low-density a-InGaZnO4 (ρ = 4.75 g/cm³), Zn atom (bonded to 4 O; 3.24 Å from the defect) at an O vacancy holding two H (charge 0; as two H on metals; the missing O was bonded to 2 In, 1 Ga and 1 Zn; nearest metals In at 2.0 Å, Ga at 2.3 Å, In at 2.5 Å, Zn at 2.5 Å and Zn at 3.4 Å) by DFT (r2SCAN) (remark: such values missed their lab check; a learned potential made the glass) -> ⁶⁷Zn C_Q -18.6 MHz, quadrupole asymmetry parameter η 0.89
monoclinic ZrO2, S substituting for O, on the O site with 3 Zr neighbours at a mean 2.09 Å, net spin 0 μB at charge +6 and 1 μB at charge +5, in a metastable form at charge +6 by hybrid DFT (HSE06) (remark: it has rearranged away from the named sites; one charge is never the lowest (negative U); an unsure charge correction) -> (6+/5+) transition level above the valence band 2.19 eV, (6+/5+) transition level below the conduction band 3.10 eV
cubic Nb (space group Im-3m), Si_{i} migration by optB86b-vdW on r²SCAN geometries (remark: not checked against measurements; activation energies built on it missed their lab check) -> migration barrier in all three dimensions 0.28 eV
(101) face of alpha-cristobalite SiO2 with 2.4 O-bound trimethylsilyl groups and 2.4 OH groups per square nanometre, F atom (bonded to Hf; one of 4 alike) of intact adsorbed HfF4, coverage 0.61 per nm² by HSE06 ΔSCF on r²SCAN+rVV10 geometries (remark: its lab check passed, but had no case like this; one of several forms of this termination) -> F 1s XPS binding energy referred to the vacuum level of the surface before adsorption and calibrated to a single measured peak 690.14 eV
a-Al2O3 (7.2 OH/nm²), reaction O-[C3H9Si]* + MoCp2H2 → O-MoH(C5H5)2* + [C3H9Si]H (MoCp2H2 = bis(cyclopentadienyl)dihydridomolybdenum) at a full inhibitor layer of (dimethylamino)trimethylsilane (bound by SiMe3(NMe2) + H* → SiC3H9* + C2H7N; 2.7 per nm²), 1.11 nm² cell by ωB97M-V//r²SCAN+rVV10 (remark: not checked against measurements; one patch of a glass that a learned potential made; the slab has a lower form) -> reaction energy from the separated reactants to the adsorbed products 1.03 eV, ΔE_rxn (separated reactants → separated products) 1.54 eV
gas-phase reaction SbH2(NHMe) → SbH3 + HN=CH2 by transition-state theory on PBE0-D3(BJ) (remark: not checked against measurements) -> log10 k_uni (s⁻¹) in the high-pressure limit at 200 °C -19.8, log10 k_uni (s⁻¹) in the high-pressure limit at 300 °C -14.1, log10 k_uni (s⁻¹) in the high-pressure limit at 400 °C -10.0
one Cu atom filling a single Co vacancy 0.7 Å beneath the Si-terminated (111) facet of CoSi2 by RPBE on rescaled rev-vdW-DF2 geometries (remark: the same calculation in rev-vdW-DF2 missed its lab check on pure metals; the thin clean slab is slightly more stable with its upper planes slid) -> Cu_Co defect formation energy (μ_Cu from solid Cu, μ_Co from ferromagnetic bulk Co) 0.92 eV, energy of the impurity at this site relative to the same kind of site 3.8 Å deep (negative means more stable here) -0.46 eV
borophosphosilicate glass with three B and two P to 14 Si (modelled as Si28B6P4O75), reaction B-O + HF → B-F + H-O of one molecule with one B-O bond, at one 1.36 Å bond picked as typical, with the attacked B bonded to 3 O, and the leaving O to 1 B and 1 Si at an angle of 124° to the bond, before the molecule comes by r²SCAN+rVV10 (remark: the glass is a bond-switching model) -> QTAIM charge of the attacked B center 2.43 e, Bader charge of the leaving oxygen -1.62 e